Simulation summary

Crystal	System	Method	Remark	Peak total electron-impact ionization cross section [Å²]	Electron energy at the peak of the ionization cross section [eV]
gaseous Y(NMe2)2(OH)	name: bis(dimethylamido)(hydroxo)yttrium	binary-encounter-Bethe (BEB) theory on Hartree-Fock orbitals with an ωB97M-V threshold	not checked against measurements	22.1	77